Simulation summary

Formula & Case & Functional & Remark & Result \\
\hline
one N atom on free-standing graphene with a 21.8° tilt boundary of pentagons and heptagons & where it lands & rev-vdW-DF2 on r2SCAN+rVV10 geometries & bonds of the sheet break open & total magnetic moment 0.99 Bohr magnetons \\
substitutional P on the C site with added H near the SiO$_{2}$/4H-SiC{0001} interface & depth 3.8 Å in the 4H-SiC, SiO$_{2}$ on Si-face (0001), interface 1 & HSE06 & one site in one model; the passivant doesn't stay bonded at the defect & total spin magnetization in charge state +2 0.00 Bohr magnetons \\